crystal  system  theory  remark  core-level Si 2p3/2 binding energy (from the vacuum level of the adsorbate-free surface, calibrated to one measured line) [eV]  core-level Si 2p3/2 binding-energy shift (relative to the substrate's own line) [eV]
dimerized Si(100) (2×1) with a monolayer of Cl, one on each dimer atom  surface Si atom (bonded to 3 Si, and to C of the adsorbate; 1.9 Å below the adsorbate-free surface's top heavy atom) beside reacted C2H2 (turned into C2H2Cl (with Cl from the slab, on Si)), 0.85 nm⁻² coverage  PBEsol ΔSCF on r²SCAN+rVV10 geometries  other products may be lower  105.17  0.16
α-cristobalite SiO2(101) with 4.9 single silanols per nm²  Si atom (in C2H7O3Si; bonded to O and 2 C, and to O of the surface) of the adsorbed product of the step O-SiHMe2* + O3 → O-SiMe2(OOOH)* (earlier: SiH2Me2 binds at O-H and loses H as H2), coverage 0.61 per nm²  HSE06 ΔSCF on r²SCAN+rVV10 geometries  its lab check passed, but had no case like this; the product may have lower forms  107.21  -1.48
beta-Si3N4 (0001) (clean surface)  Si atom (bonded to H and 3 Cl, and to N of the surface) of intact adsorbed SiHCl3, 0.67 nm⁻² coverage  HSE06 ΔSCF on r²SCAN+rVV10 geometries  its lab check passed, but had no case like this; the surface is metastable, as it has a lower form; at best metastable, as a reacted form is lower; less sure, as electrons probably drifted into a level that the hole pulls down  109.62  2.81